First-principles data

At the HSE12s level, TaNiSi (F4̄3m) (external pressure of 15 GPa) (remark: without LO-TO splitting) shows a highest phonon wavenumber at q = 0 (without LO–TO splitting) of 353 1/cm.

According to PET-MAD-S 1.6 (machine-learned potential), TiRh₅ (Cmmm) (+2% strain along the [001] axis, no transverse cell relaxation) (remark: without LO-TO splitting) has a highest phonon wavenumber at q = 0 (without LO–TO splitting) of 239 1/cm.

According to PBEsol, In₃BP₄ (P4̄m2) (remark: without LO-TO splitting) has a highest phonon wavenumber at q = 0 (without LO–TO splitting) of 585 1/cm.

At the rVV10 level, Ta₂NbSnS₈ (Pmm2) (lattice parameters set to Ta₂NbVS₈ values) (remark: without LO-TO splitting) shows a highest phonon wavenumber at q = 0 (without LO–TO splitting) of 379 1/cm.

According to r²SCAN+D3(BJ), Bi₄As₂Se₃ (P3̄m1) (remark: without LO-TO splitting) has a highest phonon wavenumber at q = 0 (without LO–TO splitting) of 180 1/cm.

According to r2SCAN, wolframite-type ScTaO₄ (P2/c) (-3% axial strain in the [010] direction) (remark: without LO-TO splitting) has a highest phonon wavenumber at q = 0 (without LO–TO splitting) of 838 1/cm.

At the PET-OMat-S (machine-learned potential) level, V2Mn (I4/mmm) (-0.5% biaxial strain in the (110) plane) (remark: without LO-TO splitting) shows a highest phonon wavenumber at q = 0 (without LO–TO splitting) of 361 1/cm.

At the PBEsol level, WMoIrNi (Pmmm) (remark: without LO-TO splitting) shows a highest phonon wavenumber at q = 0 (without LO–TO splitting) of 221 1/cm.

According to r²SCAN+D3(BJ), ZrTe₂ (R3̄m) (+2.4% axial strain in the [112̄0] direction) (remark: without LO-TO splitting) has a highest phonon wavenumber at q = 0 (without LO–TO splitting) of 211 1/cm.

At the r2SCAN level, La₃In₂ (Immm) (remark: without LO-TO splitting) shows a highest phonon wavenumber at q = 0 (without LO–TO splitting) of 148 1/cm.

According to PBEsol, AgAuIn₂Bi₂ (F222) (remark: without LO-TO splitting) has a highest phonon wavenumber at q = 0 (without LO–TO splitting) of 157 1/cm.

According to PBEsol, BaSrBiVO₆ (R3) (remark: without LO-TO splitting) has a highest phonon wavenumber at q = 0 (without LO–TO splitting) of 736 1/cm.

According to PBEsol, Mg₂HgSeTe₂ (Cm) (lattice parameters set to Cd₂HgSeTe₂ values) (remark: without LO-TO splitting) has a highest phonon wavenumber at q = 0 (without LO–TO splitting) of 263 1/cm.

At the HSE06+D3(BJ) level, F (I4/m) (external pressure of 2 GPa) (remark: without LO-TO splitting) shows a highest phonon wavenumber at q = 0 (without LO–TO splitting) of 1102 1/cm.

At the PBEsol level, Ca₄BiTe₂Br (I4/mmm) (external pressure of 0.5 GPa) (remark: without LO-TO splitting) shows a highest phonon wavenumber at q = 0 (without LO–TO splitting) of 187 1/cm.

At the r2SCAN level, Cd3In3P3Se2S (Cm) (at 1.5 GPa) (remark: without LO-TO splitting) shows a highest phonon wavenumber at q = 0 (without LO–TO splitting) of 353 1/cm.

At the MACE-MPA-0 (machine-learned potential) level, SiGeO₄ (P1) (remark: without LO-TO splitting) shows a highest phonon wavenumber at q = 0 (without LO–TO splitting) of 1076 1/cm.

According to r2SCAN, TlHCl₂ (R3̄m) (remark: without LO-TO splitting) has a highest phonon wavenumber at q = 0 (without LO–TO splitting) of 751 1/cm.

At the PBEsol level, CdRhNiHg (F4̄3m) (lattice parameters set to CdRhNiIn values) (remark: without LO-TO splitting) shows a highest phonon wavenumber at q = 0 (without LO–TO splitting) of 194 1/cm.

At the PET-OMAD-S (machine-learned potential) level, Ga₅AlAs₄Bi₂ (P3m1) (remark: without LO-TO splitting) shows a highest phonon wavenumber at q = 0 (without LO–TO splitting) of 320 1/cm.

At the PET-OMat-S (machine-learned potential) level, WP4 (C2/m) (remark: without LO-TO splitting) shows a highest phonon wavenumber at q = 0 (without LO–TO splitting) of 503 1/cm.

At the PBEsol level, HfTi₂V₆Mn₃ (Immm) ((001) in-plane biaxial strain of -2.4%) (remark: without LO-TO splitting) shows a highest phonon wavenumber at q = 0 (without LO–TO splitting) of 317 1/cm.

According to r2SCAN, MgHg₃S₂Se₂ (R3m) (lattice parameters set to MgCd₃S₂Se₂ values) (remark: without LO-TO splitting) has a highest phonon wavenumber at q = 0 (without LO–TO splitting) of 307 1/cm.

At the PBEsol level, Pd₄AuIn (C2/m) (external pressure of 3 GPa) (remark: without LO-TO splitting) shows a highest phonon wavenumber at q = 0 (without LO–TO splitting) of 211 1/cm.

According to HSE06, NbCo₃Al₂ (P4/mmm) (external pressure of 20 GPa) (remark: without LO-TO splitting) has a highest phonon wavenumber at q = 0 (without LO–TO splitting) of 450 1/cm.

According to r2SCAN, CuInTe2 (I-42d) (remark: without LO-TO splitting) has a highest phonon wavenumber at q = 0 (without LO–TO splitting) of 170 1/cm.

At the PET-OMat-S (machine-learned potential) level, NaLi₂BiI₆ (R3) (remark: without LO-TO splitting) shows a highest phonon wavenumber at q = 0 (without LO–TO splitting) of 196 1/cm.

At the PBEsol level, Rb₂PbCd₂Se₄ (C2/m) (+3% axial strain in the [010] direction) (remark: without LO-TO splitting) shows a highest phonon wavenumber at q = 0 (without LO–TO splitting) of 197 1/cm.

At the HSE06 level, Ba₄SbAs (P4/mmm) (remark: without LO-TO splitting) shows a highest phonon wavenumber at q = 0 (without LO–TO splitting) of 124 1/cm.

According to r2SCAN, HfTiSn2C4 (P3m1) (remark: without LO-TO splitting) has a highest phonon wavenumber at q = 0 (without LO–TO splitting) of 736 1/cm.

At the r2SCAN level, In₃GaP₃As (Pm) (external pressure of 4 GPa) (remark: without LO-TO splitting) shows a highest phonon wavenumber at q = 0 (without LO–TO splitting) of 372 1/cm.

According to PBEsol, LuMoO₄F (P1̄) (remark: without LO-TO splitting) has a highest phonon wavenumber at q = 0 (without LO–TO splitting) of 964 1/cm.